Calculated properties

Compound; Case; Theory; Remark; Result
PtSi(001)/Si(001) interface with N substituted for Si; 2D concentration of 0.84×10¹⁴ atoms per cm²; hybrid DFT (HSE06); "another sort of site lies lower; the Fermi level reaches a band edge; this method puts another site lower; an idealized interface; the same calculation in r2SCAN failed its lab check"; ΔΦBn (doped − undoped) 0.13 eV
Pt3Si/GaAs(100) Schottky contact; -; r²SCAN with HSE06 band edges; this method failed its lab check; "Schottky barrier height for electrons 0.77 eV; Schottky barrier height for holes 0.45 eV"